Simulation summary

When N_{i}× in Ca-Au-Cu compound CaAu10Cu2 (No. 2) (26-site supercell, all Δμ = 0 relative to the elemental phases) is calculated with r2SCAN+SOC (remark: doubtful: it includes the strain energy of another functional's geometry), the defect formation energy is 2.32 eV.
We ran hybrid DFT (HSE06) on a neutral Ge vacancy in Mg2Rh3Ge2 (R-3m) (28-atom cell, from the pure elements) (remark: doubtful: it includes the strain energy of another functional's geometry) and found that its defect formation energy is 3.19 eV.
We ran DFT-PBEsol on a neutral Ga vacancy (site 2 of 5) in InGa5As5Sb (Pm) (24-atom cell, from the pure elements) (remark: doubtful) and found that its defect formation energy is 2.91 eV.
We ran SCAN+rVV10 on Vac_{Pt}× in NbPtS3Se (No. 6) (24-site supercell, all Δμ = 0 relative to the elemental phases) (remark: doubtful: it includes the strain energy of another functional's geometry) and found that its defect formation energy is 0.53 eV.
When Vac_{Mg}× in Mg-Ag-Ga compound MgAg3Ga3 (No. 148) (28-site supercell, all Δμ = 0 relative to the elemental phases) is calculated with DFT (LDA) (remark: doubtful: it includes the strain energy of another functional's geometry), the defect formation energy is 1.15 eV.
When Vac_{As}× (site 4 of 6) in Al3As6In4P (No. 160) (42-site supercell, all Δμ = 0 relative to the elemental phases) is calculated with DFT (LDA) (remark: doubtful: it includes the strain energy of another functional's geometry), the defect formation energy is 2.34 eV.
When Vac_{La}× in La-Ni-Cu compound LaNi3Cu2 (No. 191) (36-site supercell, all Δμ = 0 relative to the elemental phases) is calculated with hybrid DFT (HSE06) (remark: doubtful: it includes the strain energy of another functional's geometry), the defect formation energy is 3.74 eV.
We ran MACE-MPA-0 (machine-learned potential) on Vac_{Pd}× in Mg-Pd-Al compound Mg3Pd4Al (No. 139) (32-site supercell, all Δμ = 0 relative to the elemental phases) and found that its defect formation energy is 1.70 eV.
We ran DFT-PBEsol on Xe_{i}× in cesium strontium bromide (No. 148) (30-site supercell, all Δμ = 0 relative to the elemental phases) and found that its defect formation energy is 0.43 eV.
We ran DFT (r2SCAN) on Vac_{Ru}× (site 2 of 3) in Ta-Ru-Al compound Ta2Ru5Al3 (No. 2) (30-site supercell, all Δμ = 0 relative to the elemental phases) and found that its defect formation energy is 2.82 eV.
We ran DFT (r2SCAN) on Vac_{Se}× in S3SeSnZr (No. 44) (24-site supercell, all Δμ = 0 relative to the elemental phases) and found that its defect formation energy is 1.98 eV.
We ran MACE-MPA-0 (machine-learned potential) on a neutral Ga-on-Au antisite (4-fold site) in Ba2Au3InGa4 (P-4m2) (30-atom cell, from the pure elements) and found that its defect formation energy is 0.19 eV.
When Ge_{i}× in ordered Sn0.125Ge0.8125Si0.0625 (No. 8) (32-site supercell, all Δμ = 0 relative to the elemental phases) is calculated with hybrid DFT (HSE06) (remark: doubtful: it includes the strain energy of another functional's geometry), the defect formation energy is 3.49 eV.
When Tl_{Na}× in Fr2NaTlCl6 (francium sodium thallium chloride) (No. 225) (40-site supercell, all Δμ = 0 relative to the elemental phases) is calculated with r2SCAN-L (remark: doubtful: it includes the strain energy of another functional's geometry), the defect formation energy is 1.92 eV.
We ran hybrid DFT (HSE06) on Cu_{i}× in LaCrF6 (lanthanum chromium fluoride) (No. 225) (32-site supercell, all Δμ = 0 relative to the elemental phases) and found that its defect formation energy is 3.36 eV.
When a neutral Sb vacancy (5-fold site) in CaSb3 (C2/m) (32-atom cell, Sb-rich) is calculated with hybrid DFT (HSE06) (remark: doubtful: it includes the strain energy of another functional's geometry), the defect formation energy is 0.89 eV.
When a neutral Zr vacancy in Mg2ZrO4 (C2/m) (42-atom cell, from the pure elements) is calculated with WC (remark: doubtful: it includes the strain energy of another functional's geometry), the defect formation energy is 16.85 eV.
We ran AM05 on Vac_{Bi}× in Ag2BiK4Sb (No. 38) (32-site supercell, all Δμ = 0 relative to the elemental phases) (remark: doubtful: it includes the strain energy of another functional's geometry) and found that its defect formation energy is 2.44 eV.
We ran DFT-PBEsol on a neutral Ti vacancy in Ti2Pt2Pd (P4/mbm) (30-atom cell, from the pure elements) and found that its defect formation energy is 2.94 eV.
We ran r2SCAN-L on Vac_{Hf}× in Sc4HfN4 (scandium hafnium nitride) (No. 166) (36-site supercell, all Δμ = 0 relative to the elemental phases) (remark: doubtful: it includes the strain energy of another functional's geometry) and found that its defect formation energy is 3.89 eV.
When a neutral Ba vacancy (next to 4 Ga and 8 Pt) in Ba2Pt3Ga (Pmm2) (24-atom cell, from the pure elements) is calculated with DFT (LDA) (remark: doubtful: it includes the strain energy of another functional's geometry), the defect formation energy is 4.59 eV.
When Va_{Se}× (site 1 of 3) in V2Se3 (vanadium selenide) (No. 12) (30-atom supercell, V-rich conditions) is calculated with DFT (r2SCAN) (remark: doubtful: it includes the strain energy of another functional's geometry), the defect formation energy is 1.61 eV.
We ran hybrid DFT (HSE06) on Vac_{Ga}× in Hf3GaN (hafnium gallium nitride) (No. 63) (30-site supercell, all Δμ = 0 relative to the elemental phases) (remark: doubtful: it includes the strain energy of another functional's geometry) and found that its defect formation energy is 3.01 eV.
We ran hybrid DFT (HSE06) on Cu_{Pt}× (next to 4 Cu and 8 Pt) in L13 CuPt3 (32-atom supercell, Cu-rich conditions) (remark: doubtful: it includes the strain energy of another functional's geometry) and found that its defect formation energy is -0.18 eV.